{"formula": "Ni3Pd", "sg": "Cmmm", "xc": "LDA", "volume [Å³ per atom]": 11.2}
{"formula": "niobium carbide", "sg": "Fm-3m", "case": "on the lattice of HfC", "xc": "LDA", "S-wave velocity of the polycrystalline material [km/s]": 4.896, "Θ_D (elastic) [K]": 701.5, "lab value": "unstrained NbC (Fm-3m): Debye temperature = 742 K (from elastic constants, per gram-atom of alloy)"}